Computed values

crystal & symmetry & case & functional & remark & result \\
\hline
Na3AuS2 & R-3c & Mn substituting for Au, 1 in 4 & GGA-PBEsol & - & net spin magnetisation per cell 4 μ_B; largest on-site spin moment 3.666 μ_B \\
ordered NiGe$_{0.5}$Si$_{0.5}$ & P2$_{1}$/m & (010) facet, 8.4-Å-thick slab & DFT-LDA & doubtful: it includes the strain energy of another functional's geometry & surface energy γ 2.17 J m-2 \\
1T-platinum(IV) selenide & P$\bar{3}$m1 & neutral platinum self-interstitial, 27-atom supercell at -2% (0001) epitaxial strain & PBE+D3(BJ) & - & displacement d$_{max}$ of the most displaced host atom 0.261 Å \\
ordered Na$_{2}$Si$_{0.5}$Ge$_{0.5}$S$_{3}$ & Cm & - & GGA-PBE & - & crystal density 2.116 g/cm³; mean nearest-neighbour distance 2.378 Å; lattice constant a 7.786 Å; lattice parameter b 13.14 Å; length of lattice vector c 5.908 Å; cell angle beta (conventional cell) 90.23 degrees \\